r²SCAN predicts that calcite-type AlBO3 (R-3c) has an αV/3 at room temperature (r2SCAN, full QHA) of 5.4 ×10⁻⁶ K⁻¹, an absolute ratio of negative- to positive-Grüneisen mode contributions to thermal expansion at room temperature, calculated with r²SCAN of 0.00 % and a ratio of lattice thermal conductivity to coefficient of linear thermal expansion at room temperature (r2SCAN) of 8.35 MW/m.

r²SCAN gives ordered In0.75Ga0.25Te0.25Se0.75 (R3m) a magnetization M of 0.00 μB/atom.